Computed values

Compound & Space group & System & Theory & Remark & IP [eV] \\
\hline
NaTmS2O8 & P21/m & (010) surface, 10.3 Å film & hybrid DFT (HSE06) & - & 8.67 \\
UO$_{2}$F$_{2}$ & - & Se$_\text{F}$ defect in a sheet, 1 in 14 & LDA+U+SOC & doubtful: the result may have an error that comes from the set-up or the analysis & 7.91 \\